DFT results

We ran DFT-PBEsol on randomly placed W atoms on Al sites in nickel monoaluminide [Pm-3m, cubic] (2.8 defects per 100 lattice sites, i.e. 6% of the Al sublattice) and found that its typical distance from W to the nearest W is 4.53 Å, its typical distance from W to the nearest Al is 2.87 Å, its typical distance from W to the nearest Ni is 2.48 Å, its typical distance from Al to the nearest Al is 2.85 Å, its typical distance from Al to the nearest Ni is 2.47 Å and its typical distance from Ni to the nearest Ni is 2.85 Å.